Calculated properties

LDA gives an NbOI2-type monolayer of TaOBrI (Br and I on alternate bridges, with the metals paired across Br) (in a form with no polar shift, on its own relaxed lattice) (remark: not checked against measurements; it has no polar well) a total energy with respect to the polar structure of 0.0 meV per 8-atom cell.
r²SCAN+rVV10 predicts that an NbOI2-type monolayer of TaOClBr (Cl above, Br below) (in a form with no polar shift, on the polar form's lattice) (remark: not checked against measurements; it has no polar well) has a total energy with respect to the polar structure of 0.0 meV per 8-atom cell.
r2SCAN gives 1L-NbOCl2 in the NbOI2-type phase (strain: -1% biaxial, structure: nonpolar, lattice: as in the polar phase) (remark: not checked against measurements) a total energy with respect to the polar structure of 18.29 meV per 8-atom cell.
LDA gives 1L-TiOI2 in the NbOI2-type phase (in a form with the cell's two metals shifted opposite ways, on its own relaxed lattice) (remark: not checked against measurements; rough, as the gap is nearly or fully closed; the gap closes away from the polar form, so it's sensitive to the k-mesh) a total energy with respect to the polar structure of 1.03 meV per 8-atom cell.
PBEsol predicts that 1L-TaOF2 in the NbOI2-type phase (with no polar displacement, on the polar form's lattice) (remark: not checked against measurements; it has no polar well) has a total energy with respect to the polar structure of 0.0 meV per 8-atom cell.